We ran GFN1-xTB (tight binding) on ordered Ga0.5Al0.5P in P3m1 (-3% strain along [11-20], no Poisson relaxation) and found that its strain energy is 8.002 meV per atom and its uniaxial stress σ (positive in tension) is -4.056 GPa.

When BaPbZr2O6 in Pmm2 (-3.6% uniaxial strain along [100], other dimensions held) is calculated with PET-OMat-S (machine-learned potential), the strain energy is 16.50 meV per atom and the uniaxial stress σ (positive in tension) is -9.965 GPa.

When Ni2GaAs in Pmc21 (+2% biaxial strain parallel to (001), zero out-of-plane strain) is calculated with MACE-MPA-0 (machine-learned potential), the strain energy is 6.858 meV per atom and the mean in-plane normal stress in the tension-positive convention is 3.738 GPa.

When Ca3Cu2O4Cl2 in I4/mmm (uniaxial strain ε = -2.4% along [001]) is calculated with PET-OMat-S (machine-learned potential), the strain energy is 1.029 meV per atom and the uniaxial stress σ (positive in tension) is -1.056 GPa.

We ran PET-OMat-S+D3(BJ) (machine-learned potential) on rhombohedral aluminum carbide (+3% isotropic strain within the (0001) plane) and found that its strain energy is 25.81 meV per atom and its mean in-plane normal stress in the tension-positive convention is 11.35 GPa.

We ran GFN1-xTB (tight binding) on ordered Ga0.125Al0.875P in Pm (uniaxial strain ε = -2% along [010]) and found that its strain energy is 2.864 meV per atom and its uniaxial stress σ (positive in tension) is -2.171 GPa.

When Co2Pd in P-3m1 (uniaxial strain ε = -0.75% along [0001]) is calculated with PET-OMat-S (machine-learned potential), the strain energy is 0.645 meV per atom and the uniaxial stress σ (positive in tension) is -2.225 GPa.

We ran PBEsol on Fe3CoB4 in Pm (-3.6% uniaxial strain along [010], other dimensions held) (remark: doubtful) and found that its strain energy is 15.69 meV per atom.